- RuPd3Co2Si3 (Amm2): BEEF-vdW density of states within about 0.2 eV of the Fermi level 0.808 states/eV per atom, spin polarisation near the Fermi level -42.46 %, largest spin moment on one atom 0.973 μB
- Cd2GeO4 (Pbam), on the lattice of Cd2SnO4: GGA-PBEsol shear modulus (Hill average) 36.54 GPa, Young's modulus (Hill average) 97.56 GPa, Poisson's ratio (Hill average) 0.335, longitudinal speed of sound in a polycrystal 4.678 km/s, transverse speed of sound in a polycrystal 2.330 km/s, elastic Debye temperature 333.3 K